DFT results

We ran B2GP-PLYP-D3(BJ)//ωB97X-D3(BJ) on dissociative electron attachment to gas-phase SO$_{2}$(OH) yielding O⁻ and SO(OH) (remark: not checked against measurements) and found that its minimum energy thermochemically required for the reaction at 0 K is 2.31 eV.
When the reaction cyclo[C(CCH3)CCHCHCH]* → cyclo[C(CCH2)CCHCHCH]* + H* on Si-terminated NiSi2(111) is calculated with RPBE//rev-vdW-DF2, the E$_{TS}$ − E$_{IS}$, with the adsorbed reactant as initial state is 1.28 eV.
We ran r2SCAN+rVV10 on a substrate-free HfO$_{2}$ film 6 cation layers thick, cut parallel to the (001) plane of the monoclinic P21/c crystal (2×1 cell, bare, doped with 1 Ti for Hf per 53 Å² cell, dopants in the second cation layer) (remark: not checked against measurements) and found that its mean effective co-ordination number of titanium is 5.0, its average nearest-neighbor bond length of Ti is 1.942 angstrom, its average atoms-in-molecules (AIM) charge on titanium is 2.33 e and its average change in the vectors between bonded atoms far from any dopant is 0.01 angstrom.
When atomic N adsorbed on Ru(0001) precovered with 1.3 PhEt per nm² (1.59 nm² cell, PhEt: ethylbenzene) is calculated with rev-vdW-DF2, the shortest interfacial N–Ru bond, adsorbate N to surface Ru is 1.92 angstrom.
When the Si$_\text{Ti}$ defect in titanium disilicide [Cmcm] is calculated with r2SCAN + dilute-defect thermodynamics (remark: not checked against measurements), the effective E$_{f}$ of the defect in stoichiometric material at low T is 2.72 eV.
We ran HSE06 hybrid DFT on the Co$_\text{i}$ defect in molybdenite (molybdenum disulphide) [P6$_{3}$/mmc] (remark: a lower state may be missing; less sure for a partly filled d or f shell; this method missed its lab check) and found that its E(+/0) - E$_{VBM}$ is 1.08 eV and its E$_{CBM}$ - E(+/0) is 0.37 eV.
We ran r2SCAN meta-GGA on the complex of an interstitial N atom and a substitutional S_Cu defect in copper [Fm$\bar{3}$m] (108-atom host supercell, defects separated by 3.36 Å, no host atom adjacent to both, 6 copper atoms next to the nitrogen) and found that its change in relaxation volume upon pair formation is 0.8 Å³, its largest shift in position of any host atom is 0.17 angstrom, its q$_{Bader}$(N) is -1.22 e, its minimum N-Cu distance is 1.90 angstrom, its q$_{Bader}$(S) is -0.74 e and its minimum S-Cu distance is 2.35 angstrom.
When the association complex formed by Rh(CH$_{2}$CHCH$_{2}$)$_{3}$ and AlH(CH$_{3}$)$_{2}$ in the gas phase before they exchange ligands to yield RhH(CH$_{2}$CHCH$_{2}$)$_{2}$ and Al(CH$_{2}$CHCH$_{2}$)(CH$_{3}$)$_{2}$ (multiplicity = 1) is calculated with PBE0-D3(BJ)//ωB97X-D3(BJ) (remark: not checked against measurements), the H − H(separated reactants) at 298 K is -43.1 kJ mol⁻¹.
When H_O in an amorphous-Al$_{2}$O$_{3}$ stack between Mo(110) electrodes carrying 6.2×10¹⁴ additional O per cm² (1.0 Å from the outermost atomic plane of the electrode at interface 1, coordinated by 1 Al and 3 Mo, 8.9×10¹³ cm⁻²) is calculated with LAK (remark: one site in one model; not checked against measurements), the defect formation energy at the electrode Fermi level, referenced to H$_{2}$ and O$_{2}$ molecules is 3.34 eV.
We ran r2SCAN meta-GGA on an In atom (bonded to 5 O; 3.85 Å from the defect) at an O vacancy holding two H (charge +2; as one H on metal and a hydroxyl; the missing O was bonded to 3 In and 1 Zn; nearest metals In at 1.9 Å, In at 2.3 Å, Zn at 2.6 Å, In at 2.8 Å and In at 3.4 Å) in amorphous 10:1:1 indium-gallium-zinc oxide (remark: not checked against measurements; a learned potential made the glass; without the cell's charged background, about 0.2 eV higher per unit of positive charge; with the core hole its sign may differ) and found that its ΔE$_{B}$(In 1s, initial state) with respect to the pristine-film In average is 0.04 eV and its initial-state contribution to the In 1s binding energy shift, referenced to the same atom with no defect present is 0.12 eV.
When the Cu$_\text{i}$ defect in monoclinic hafnia (charge 0, spin 1/2, about C1 symmetry, nucleus: Hf with 7 O at 2.08 to 2.30 Å and 1 Cu at 2.57 Å, 2.57 Å from the atom with the most spin) is calculated with DD-PBE0 on HSE06 geometries (remark: this charge is never the stable one), the Voronoi atomic spin population ρ is 0.155 electrons.
When the Cr + Br system (two neutral atoms in free space) (lowest potential curve found, separated-atom asymptote set to zero) is calculated with scalar-relativistic CCSD(T) (remark: not checked against measurements), the potential energy of interaction with the atoms 0.9 Å apart is 183.1 eV, the potential energy of interaction with the atoms 1 Å apart is 115.6 eV, the potential energy of interaction with the atoms 1.2 Å apart is 47.77 eV, the potential energy of interaction with the atoms 1.3 Å apart is 30.44 eV, the potential energy of interaction with the atoms 1.4 Å apart is 19.14 eV and the potential energy of interaction with the atoms 1.5 Å apart is 11.42 eV.
We ran HSE06 on r2SCAN geometries on an O atom (bonded to 4 Zn at 2.01 to 2.10 Å) in amorphous indium-zinc oxide (1:3 In:Zn) (pristine, quenched model 4) (remark: such values missed their lab check; a learned potential made the glass; the sign means little, as η is near 1) and found that its C_Q(¹⁷O) is 2.35 MHz.
When a Zn atom (bonded to 4 O; 3.36 Å from the defect) at an O vacancy (charge +2; the missing O was bonded to 1 In, 1 Ga and 1 Zn; nearest metals In at 2.2 Å, Zn at 2.3 Å, Ga at 2.8 Å, Zn at 3.1 Å and Zn at 3.4 Å) in amorphous 1:1:4 indium-gallium-zinc oxide is calculated with r2SCAN meta-GGA (remark: not checked against measurements; a learned potential made the glass; without the cell's charged background, about 0.2 eV higher per unit of positive charge; with the core hole its sign may differ), the ΔE$_{B}$(Zn 1s, initial state) with respect to the pristine-film Zn average is 0.38 eV and the initial-state contribution to the Zn 1s binding energy shift, referenced to the same atom with no defect present is 0.06 eV.
We ran RPBE on host Si-O bond close to the interface of an amorphous SiO$_{2}$ film on amorphous InGaZnO$_{4}$ (0.4 Å into the amorphous InGaZnO4 from interface 1, total charge 0, reaction: among the atoms of Si-O + a free H atom, a step that breaks In-O, In-O and Zn-O and forms In-O, Zn-O, Zn-O and O-H) (remark: one path at one site in one model; a more direct path may be much lower; not checked against measurements) and found that its E$_{TS}$ − E$_{IS}$ is 0.13 eV.
We ran transition-state theory on r2SCAN+rVV10 on bis(tert-butylimido)bis(dimethylamido)molybdenum adsorbed on amorphous SiO2 with 4.1 OH per nm² (1.45 nm² cell, gas at 10 Pa) (remark: not checked against measurements; one patch of a glass that a learned potential made; the slab has a lower form) and found that its lg θ$_{eq}$ for molecular adsorption at 250 °C, with no reactions considered is -4.8.